* InGaAs$_2$ (P3m1, No. 156), (11$\bar{2}$0) surface, 10.3 Å thick film: hybrid DFT (HSE06) CBM depth below vacuum 3.7 eV
* chalcopyrite CuInSe2 (I-42d), (110) surface, 8.2 Å film: DFT-LDA CBM depth below vacuum 4.6 eV [measured: CuInSe2 (chalcopyrite, I-42d): electron affinity 4.58 eV (300 K)]
* HfZrO$_4$ (Pc, No. 7), (010) surface, 15.1 Å thick film: DFT (PBEsol) CBM depth below vacuum 3.6 eV
* CaV$_2$O$_6$ (C2/m, No. 12), (110) surface, 3.4 Å thick film: DFT (PBE) CBM depth below vacuum 4.5 eV
* Pb2Sn2I3Br5, sheet: DFT (PBEsol) (remark: doubtful: the cells may differ in a second way, such as a distortion that only some of them made, so their differences needn't come from the stated change) CBM depth below vacuum 4.1 eV
* Cs2MoTlF6 (Fm-3m), (110) surface, 6.8 Å film: DFT (PBE) CBM depth below vacuum 1.8 eV
* HfZrSe$_4$ (C2/m, No. 12), 2D form, 3 layers thick: PBE+D3(BJ) CBM depth below vacuum 5.2 eV
* Ba$_2$CaB$_2$O$_6$ (C2/m, No. 12), (100) surface, 8.4 Å thick film: HSE06@PBE CBM depth below vacuum 0.9 eV
* zinc-blende InN, (110) surface, 8.9 Å thick film: WC CBM depth below vacuum 4.8 eV [measured: InN (P63mc): electron affinity 5.8 eV]
* Sb2SeTe2 (R3m), sheet, 3 layers: r2SCAN+D4 (remark: doubtful) CBM depth below vacuum 5.2 eV
* Bi$_2$Te$_3$ (R$\bar{3}$m, No. 166), 2D form, 2 layers thick: PBE+D3 CBM depth below vacuum 4.3 eV [measured: Bi2Te3 (R-3m): electron affinity 5.2 eV]
* BaThTe$_4$ (C2/m, No. 12), (110) surface, 11.4 Å thick film: DFT (PBEsol) CBM depth below vacuum 3.7 eV